Compound & Space group & Case & Method & Remark & Result \\
\hline
the aqueous conversion of [Ce(C4H4O5)(H2O)6]⁺ (tricapped trigonal prismatic, doublet, ligand bound by 1 alcohol OH and 2 carboxyl O, protonated at coordinated alcohol O) to [Ce(C4H4O5)(H2O)6]⁺ (square antiprismatic, doublet, ligand bound by 2 carboxyl O, protonated at alcohol O) & - & ligand, in any protonation state: L-malate & LC-ωPBE-D3(BJ)/SMD//B3LYP-D4 with no outer waters & not checked against measurements & standard ΔG at 25 °C 9.7 kJ mol⁻¹ \\
C$_2$H$_5$ on Ir(111) with 2.5 Me-amd nm⁻² preadsorbed & - & 1.61 nm² cell, Me-amd: N,N'-dimethylacetamidinate & RPBE//rev-vdW-DF2 & the same calculation in rev-vdW-DF2 missed its lab check on clean surfaces; the clean surface's cell may differ in width & E$_{ads}$ − E$_{ads}$(clean surface), positive if weaker 0.44 eV \\
beta-Ga$_2$O$_3$ & #12 & Ir on the Ga site, charge +2, spin 1, on the Ga site with 6 O at a mean 2.00 Å, about Cs symmetry, nucleus: Ga with 4 O at 1.82 to 1.90 Å, 3.41 Å from the atom with the most spin, mean of 2 alike & PBEsol on HSE06 geometries & - & ⁶⁹Ga nuclear quadrupole coupling eQV_zz/h 23.7 MHz; atomic spin population (Voronoi partitioning) 0.002 electrons \\
In-Ga-Zn oxide (amorphous, 2:1:1 metal atomic ratio) & - & O atom (bonded to 3 In; 3.16 Å from the defect) at an O vacancy with one H 2.6 Å away (charge -1; as H on metal; the missing O was bonded to 2 In and 2 Zn; the metals nearest to the vacant site are Zn at 1.6 Å, In at 1.9 Å, In at 2.1 Å, Zn at 2.5 Å and Zn at 3.5 Å) & r²SCAN & such values missed their lab check; a learned potential made the glass; metals trap two of the electrons, and in HSE06 such forms are almost never as stable as charge +1 & ¹⁷O C_Q 4.84 MHz; asymmetry parameter of the nuclear quadrupole interaction 0.30 \\
(101) face of alpha-cristobalite SiO$_2$ carrying 4.9 hydroxyls per square nanometre as single silanols & - & C atom (in C8H17CoN2; bonded to 3 H and C; C-C 1.50 Å) of the adsorbed product of the step O-H* + Co(iPr-amd)2 → O-Co(iPr-amd)* + HiPr-amd (iPr-amd = N,N'-diisopropylacetamidinato), coverage = 0.61/nm2 & r2SCAN ΔSCF on r2SCAN+rVV10 geometries & its lab check passed, but had no case like this; the product may have lower forms & C 1s BE (vs. E$_{vac}$ of the adsorbate-free surface, one-point calibration to experiment) 290.92 eV \\
unmodified (001) face of monoclinic-phase HfO$_2$ & - & etch step Br2(g) → Br (on 1 Hf and 1 O) + Br (on 2 Hf), with the surface's Hf-O formed, and Hf-O parted (Br2 breaking its Br-Br bond), 1.06 nm² surface cell & r2SCAN+rVV10 & the saddle covers only a later part of the step; the surface is metastable, as it has a lower form & Br-Br interatomic distance at the saddle point, a bond the reaction breaks 3.44 angstrom; lower bound on ν‡, the imaginary frequency at the saddle point 57 cm⁻¹ \\
surface reaction Mo(NH$_2$)Br$_3$(ads) + H(ads) → Mo(NH$_2$)Br$_2$(ads) + HBr(ads) on Mo/N-terminated β-Mo$_2$N(001) & - & - & harmonic transition-state theory on optB88-vdW//rev-vdW-DF2 & the same calculation in rev-vdW-DF2 missed its lab check on barriers; the path's real top is probably higher; only an estimate, as no saddle converged & base-10 logarithm of the per-site forward rate constant in s⁻¹ at 200 °C and unit coverages -14.7; base-10 logarithm of the per-site forward rate constant in s⁻¹ at 300 °C and unit coverages -10.0; base-10 logarithm of the per-site forward rate constant in s⁻¹ at 400 °C and unit coverages -6.8; lg(k$_{rev}$/s⁻¹) at 300 °C, site-normalised, unit coverages 8.0 \\
zinc-blende SiGe & - & O interstitial defect next to B on the Si site, an ordered alloy, charge -1, C1 but nearly Cs symmetry, local vibrational mode: the 4th highest of 6 & r²SCAN & the structure may be metastable in r2SCAN & proportion of the vibrational mode's kinetic energy localised on the boron of the defect 0.92; squared amplitude of the normalised mass-weighted eigenvector on a Ge atom 2.15 Å from the defect B, larger of 2 such values 0.03; kinetic energy fraction of the mode localized on the smaller contributor of the 2 Ge neighbors at 2.15 Å from the defect B 0.03; tilt of the defect B atom's oscillation direction away from ⟨110⟩ 7 ° \\
reactant complex for gas-phase abstraction from Al(CH$_3$)$_2$Cl by atomic bromine to give Al(CH$_2$)(CH$_3$)Cl and HBr & - & spin multiplicity 2 & ωB97X-D3(BJ) & - & S − S(separated reactants) at 298 K and 1 bar -103.0 J/(mol K); length of the additional Al-Br bond between the two reactants 2.26 angstrom; Al–Br Mayer BO (additional inter-reactant bond) 1.12; Hirshfeld fragment charge (first reactant) 0.21 e; fragment spin population of reactant 1 0.96 \\
non-crystalline WO$_3$ & - & one N2 molecule, at the minimum-energy site of one simulation cell, centre 2.98 Å from the closest atom of the guest-free glass, closest contact N···O = 2.84 Å & r2SCAN on r2SCAN+rVV10 geometries & not checked against measurements; a learned potential made the glass; its cells are open ones, with large voids & E(host + dissolved gas) − E(host) − E(free gas) -0.11 eV \\
fluorine-on-oxygen substitutional defect in InGaZnO$_4$ (amorphous) & - & first shell of the O site before the defect is introduced: Ga at 1.83 Å, In at 2.11, 2.18 and 2.27 Å & r²SCAN & a learned potential made the glass; not checked against measurements; one site in one model & Fermi level, counted upwards from the conduction band minimum, at which the ion takes two electrons and parts into a neutral O vacancy and a distant ion (charge +1) 0.69 eV \\
Nb$_4$N$_3$ & #139 & B interstitial defect, P_B$_2$H$_6$ = P_H$_2$ = 1 bar, solid solution only, compounds not considered & PBEsol on rescaled r2SCAN geometries & not checked against measurements; beyond the dilute limit, so only a formal value & log₁₀ solubility of B (B/host atomic ratio) at 100 °C 19.0; log₁₀ solubility of B (B/host atomic ratio) at 400 °C 12.3; log₁₀ solubility of B (B/host atomic ratio) at 800 °C 9.4 \\